amorphous MoO3 with 4.1 OH per nm² (a model of molybdenum's native oxide), reaction O-[C4H12NSi]* + Hf(NMe2)4 → O-Hf(NMe2)3* + [C4H12NSi]NMe2 (Hf(NMe2)4 = tetrakis(dimethylamido)hafnium) at a full inhibitor layer of bis(dimethylamino)dimethylsilane (bound by SiMe2(NMe2)2 + H* → SiC4H12N* + C2H7N; 2.0 per nm²), 1.46 nm² cell | optB88-vdW//r2SCAN+rVV10 (remark: not checked against measurements; a structure isn't fully relaxed; one patch of a glass that a learned potential made) | reaction energy (from the separated reactants to the adsorbed products): -1.63 eV
H-passivated Ge(100)-2×1 with each dimer atom bonded to one H, reaction PH2(tBu) → PH(tBu)* + H* (PH2(tBu) = (tert-butyl)phosphine), slab cell with a surface area of 1.28 nm² | rev-vdW-DF2//r2SCAN+rVV10 (remark: not checked against measurements) | reaction energy (from the separated reactants to the adsorbed products): -0.31 eV
monoclinic HfO2(001) after amination to coverages of 3.8 nm⁻² bridging NH2 and 3.8 nm⁻² bridging OH, reaction [C4H9S]* + HfCl4 → Cl* + [C4H9S]HfCl3 at a full inhibitor layer of butanethiol (bound by BuSH + NH2* → C4H9S* + NH3; 3.8 per nm²), slab cell with a surface area of 1.06 nm² | HSE06-D3(BJ)//r2SCAN+rVV10 (remark: not checked against measurements; the slab has a lower form) | reaction energy (from the separated reactants to the separated products): 0.91 eV
amorphous WO3 with 4.1 OH per nm² (a model of tungsten's native oxide), carrying the product of O-H* + Ru(dmbd)(CO)3 → O-Ru(CO)3(dmbd·H)*, reaction Ru(CO)3(dmbd·H)* + H2 → Ru(CO)2(dmbd·H)(H2)* + CO, slab cell with a surface area of 1.46 nm² | optB88-vdW//r2SCAN+rVV10 (remark: not checked against measurements; one patch of a glass that a learned potential made) | reaction energy (from the separated reactants to the adsorbed products): 0.80 eV | reaction energy (from the separated reactants to the separated products): 1.05 eV | desorption energy of the gaseous product: 0.25 eV
H-passivated Si(100)-2×1 with each dimer atom bonded to one H, reaction MoO2(acac)2 → MoO2(acac)* + acac* (opening one of the surface's Si-Si bonds; MoO2(acac)2 = bis(acetylacetonato)dioxomolybdenum), slab cell with a surface area of 2.36 nm² | HSE06-D3(BJ)//r2SCAN+rVV10 (remark: not checked against measurements) | reaction energy (from the separated reactants to the adsorbed products): -0.96 eV
clean (111) surface of copper, reaction Ru(EtCp)2 → C14H17Ru* + H* (by C-H scission; Ru(EtCp)2 = bis(ethylcyclopentadienyl)ruthenium) at a full inhibitor layer of butanoic acid (bound by nPrCOOH → C4H7O2* + ½ H2; 6.1 per nm²), less one molecule per cell,, slab cell with a surface area of 1.48 nm² | optB88-vdW//r2SCAN+rVV10 (remark: not checked against measurements; the inhibitors move aside, over an unknown barrier) | reaction energy (from the separated reactants to the adsorbed products): 1.23 eV
NiAl(110) (clean surface), reaction HfCp(NMe2)3 → C11H22HfN3* + H* (by C-H scission; HfCp(NMe2)3 = (cyclopentadienyl)tris(dimethylamido)hafnium), slab cell with a surface area of 0.92 nm² | RPBE//r2SCAN+rVV10 (remark: not checked against measurements) | reaction energy (from the separated reactants to the adsorbed products, with the surface annealed): 1.49 eV
Cl/NH-terminated β-Si3N4(0001) (6.0 Cl nm⁻², 6.0 NH nm⁻²), reaction N-H* + RuCp2 → N-Ru(C5H5)* + CpH (RuCp2 = bis(cyclopentadienyl)ruthenium), slab cell with a surface area of 1.50 nm² | rev-vdW-DF2//r2SCAN+rVV10 (remark: not checked against measurements) | reaction energy (from the separated reactants to the separated products): 3.11 eV
TiN(100) (clean surface), reaction Si2Cl6 → Si(SiCl3)Cl2* + Cl* at a full inhibitor layer of aniline (bound by aniline → C6H6N* + ½ H2; 4.5 per nm²), less one molecule per cell,, slab cell with a surface area of 1.78 nm² | r2SCAN+rVV10 (remark: not checked against measurements) | reaction energy (from the separated reactants to the adsorbed products): -1.38 eV
amorphous SiO2 with 4.1 OH/nm², reaction Co(CO)3(NO) → Co(CO)2(NO)* + CO, slab cell with a surface area of 1.45 nm² | r2SCAN+rVV10 (remark: not checked against measurements; one patch of a glass that a learned potential made; the slab has a lower form) | reaction energy (from the separated reactants to the adsorbed products): 0.78 eV | reaction energy (from the separated reactants to the separated products): 0.90 eV | desorption energy of the gaseous product: 0.12 eV
clean (110) surface of molybdenum, reaction MoO2Cl2 → MoO2Cl* + Cl* at a full inhibitor layer of benzenethiol (bound by PhSH → C6H5S* + ½ H2; 2.0 per nm²), less one molecule per cell,, slab cell with a surface area of 1.54 nm² | rev-vdW-DF2//r2SCAN+rVV10 (remark: not checked against measurements) | reaction energy (from the separated reactants to the adsorbed products): -5.13 eV
clean (110) surface of tungsten, reaction Mo(CO)6 → Mo(CO)5* + CO* at a full inhibitor layer of (dimethylamino)dimethyl(octyl)silane (bound by SiMe2(nOct)(NMe2) → SiC11H26N* + CH3*; 1.3 per nm²), slab cell with a surface area of 1.48 nm² | r2SCAN+rVV10 (remark: not checked against measurements; the inhibitors move aside, over an unknown barrier) | reaction energy (from the separated reactants to the adsorbed products): -3.61 eV
AlN(0001), with NH2 on three in four of the top Al atoms and NH3 on the rest, carrying the product of Ru(chd)(CO)3 → Ru(chd)(CO)2* + CO, reaction Ru(chd)(CO)2* + H2 → Ru(chd)(CO)2(H2) (which leaves the surface), slab cell with a surface area of 1.00 nm² | HSE06-D3(BJ)//r2SCAN+rVV10 (remark: not checked against measurements; the gaseous product is hardly bound there; the polar slab has an unscreened field; the surface rearranged as it relaxed) | reaction energy (from the separated reactants to the adsorbed products): -0.01 eV
Si0.5Ge0.5(100), with OH on each dimer's Si and H on its Ge, on alternate sides of the row, reaction Ge-H* + MoOCl4 → Ge-Cl* + MoHOCl3, 1.22 nm² cell | r2SCAN+rVV10 (remark: not checked against measurements; one random arrangement of the alloy) | reaction energy (from the separated reactants to the adsorbed products): -0.91 eV | reaction energy (from the separated reactants to the separated products): -0.24 eV | desorption energy of the gaseous product: 0.67 eV
bare Pt(111), reaction Ru(tmm)(CO)3 → C7H5O3Ru* + H* (by C-H scission; Ru(tmm)(CO)3 = tricarbonyl(trimethylenemethane)ruthenium) at a full inhibitor layer of butanal (bound by butanal → C4H7O* + ½ H2; 5.4 per nm²), 1.67 nm² cell | r2SCAN+rVV10 (remark: not checked against measurements; the inhibitors move aside, over an unknown barrier; the reference layer relaxed to a lower form) | reaction energy (from the separated reactants to the adsorbed products): 1.96 eV
bare TaN(100) (cubic, distorted), reaction Ru(chd)(CO)3 → C9H7O3Ru* + H* (by C-H scission, on the surface's metal atoms; Ru(chd)(CO)3 = tricarbonyl(1,3-cyclohexadiene)ruthenium), slab cell with a surface area of 1.54 nm² | optB88-vdW//r2SCAN+rVV10 (remark: not checked against measurements; a structure isn't fully relaxed; its electronic state is in doubt; other bonds change too; the ideal slab's distortion is peculiar to this cell) | reaction energy (from the separated reactants to the adsorbed products): -2.64 eV
wurtzite-type CoO(0001) surface with a bridging OH coverage of 5.7 nm⁻² (model of the native oxide of Co), reaction O-[C3H9Si]* + HfCl4 → O-HfCl3* + [C3H9Si]Cl at a full inhibitor layer of (dimethylamino)trimethylsilane (bound by SiMe3(NMe2) + H* → SiC3H9* + C2H7N; 2.8 per nm²), slab cell with a surface area of 1.40 nm² | rev-vdW-DF2//r2SCAN+rVV10 (remark: not checked against measurements; other bonds change too; this method nearly closes the oxide's gap) | reaction energy (from the separated reactants to the separated products): -1.40 eV
amorphous Al2O3 with 7.2 OH/nm², reaction O-[C8H11O2Si]* + MoCl5 → O-MoCl4* + [C8H11O2Si]Cl at a full inhibitor layer of trimethoxy(phenyl)silane (bound by SiPh(OMe)3 + H* → SiC8H11O2* + CH4O; 1.8 per nm²), slab cell with a surface area of 1.11 nm² | rev-vdW-DF2//r2SCAN+rVV10 (remark: not checked against measurements; a product has no bond to the surface, and might desorb; one patch of a glass that a learned potential made; the slab has a lower form) | reaction energy (from the separated reactants to the adsorbed products): -0.94 eV
amorphous RuO2 film on Ru(0001) bearing 3.8 OH/nm² (model of the native oxide on Ru), reaction C4H9S* + H2 → BuSH + H* at a full inhibitor layer of butanethiol (bound by BuSH + OH* → C4H9S* + H2O; 3.8 per nm²), slab cell with a surface area of 1.57 nm² | r2SCAN+rVV10 (remark: this method missed its lab check on layers' densities and losses; a structure isn't fully relaxed; its electronic state is in doubt; one patch of a glass that a learned potential made; other bonds change too) | reaction energy (from the separated reactants to the adsorbed products): -0.42 eV | desorption energy of the gaseous product: 2.00 eV
amorphous TiO2 carrying chemisorbed O-MoO2(acac)* (from MoO2(acac)2 + O-H*, Hacac eliminated), 4.1 OH per nm², reaction MoO2(acac)* + H2 → (MoO2(acac)·H2)* (with its H-H bond parted), slab cell with a surface area of 1.46 nm² | HSE06-D3(BJ)//r2SCAN+rVV10 (remark: not checked against measurements; a structure isn't fully relaxed; one patch of a glass that a learned potential made; the precursor's own reaction is doubtful) | reaction energy (from the separated reactants to the adsorbed products, with the surface annealed): -0.57 eV
(0001)-oriented wurtzite ZnO with a hydroxyl-terminated surface carrying 5.6 bridged OH groups/nm², reaction Mo(CO)6 → Mo(CO)5* + CO, slab cell with a surface area of 1.08 nm² | r2SCAN+rVV10 (remark: not checked against measurements; the polar slab has an unscreened field) | reaction energy (from the separated reactants to the adsorbed products): -0.55 eV | reaction energy (from the separated reactants to the separated products): -0.20 eV | desorption energy of the gaseous product: 0.35 eV
clean (0001) surface of ruthenium, reaction C7H18NSi* + H2O → SiMe3(NEt2) + OH* at a full inhibitor layer of (diethylamino)trimethylsilane (bound by SiMe3(NEt2) → SiC7H18N* + ½ H2; 1.9 per nm²), slab cell with a surface area of 1.57 nm² | rev-vdW-DF2//r2SCAN+rVV10 (remark: r2SCAN+rVV10 missed its lab check on layers' densities and losses; other bonds change too) | reaction energy (from the separated reactants to the separated products): 0.53 eV | desorption energy of the gaseous product: 0.94 eV